formula  system  functional  remark  equilibrium defect charge state for E$_F$ at the orthorhombic HfO$_2$ VBM [e]  q$_{stable}$ at E$_F$ = E$_{CBM}$ of orthorhombic HfO$_2$ [e]
oxygen at an interstitial site near the junction of orthorhombic-phase HfO$_2$(100) and amorphous SiO$_2$  1.2 Å deep in the amorphous SiO$_2$ measured from interface #1, number of bonds: 2 to O for charge +2 e, 1 to Hf and 1 to Si for charge -2 e  DFT-HSE06  one site in one model; shallow levels aren't counted; includes a wider rearrangement of the stack; the defect moves or rebonds away from this site; its depth differs with its charge  2  -2